compound  space group  system  method  remark  substitution energy [eV]
Ni5Al2Ge  C2/m  Si substituting for Al, 1 in 8  DFT-r2SCAN  -  0.2
Zr₃Ti₃Ge₂Si  P31m  substitutional As impurity at the Ge site, 1 in 12  DFT-r2SCAN  -  -1.1
BiBO₃  P2₁/c  substitutional Se impurity at the O site (site 1 of 3), 1 in 24  PBEsol+D3(BJ)  doubtful: it includes the strain energy of another functional's geometry  4.6
chalcopyrite ZnGeP₂  -  substitutional Re impurity at the Ge site, 1 in 8  DFT-HSE06  -  1.7
PtNiSi  P4/nmm  substitutional Ge impurity at the Si site, 1 in 8  DFT-r2SCAN  -  0.9
CuZnAs  F-43m  Cd substituting for Zn, 1 in 8  SevenNet-l3i5 (machine-learned potential)  -  0.3
Ga4NP2As  Cm  Si substituting for P (site 2 of 4), 1 in 12  r2SCAN+SOC  doubtful: it includes the strain energy of another functional's geometry  1.9
AgCd₂GaS₂Se₂  Pm  substitutional Zn impurity at the Ga site, 1 in 4  DFT-PBEsol  -  -0.1
Bi₄As₂Se₃  P-3m1  substitutional Ge impurity at the As site, 1 in 8  r2SCAN+D3(BJ)  doubtful  1.2
BaCa₂Mg₂Sn₂  R-3m  substitutional Pb impurity at the Mg site, 1 in 8  DFT-PBEsol  -  0.3
UOS  P4/nmm  substitutional Cl impurity at the S site, 1 in 8  PET-OMat-S (machine-learned potential)  -  -0.3
MgB7  C2/m  Cl substituting for B (site 1 of 5), 1 in 56  TM  doubtful: it includes the strain energy of another functional's geometry  7.3
ScIn2Al3N6  Cm  Ge substituting for Al (site 2 of 3), 1 in 9  vdW-DF-cx  doubtful: it includes the strain energy of another functional's geometry  3.7
ordered GeS₀.₂₅Se₀.₇₅  Pm  substitutional I impurity at the S site (site 1 of 2), 1 in 4  rVV10  -  0.9
In3GaBi4  P-43m  Zn substituting for Ga, 1 in 4  r2SCAN+SOC  -  0.0
In8Te3Se3S2  Pm  Zn substituting for In (site 7 of 8), 1 in 16  SOGGA11  doubtful: it includes the strain energy of another functional's geometry  1.1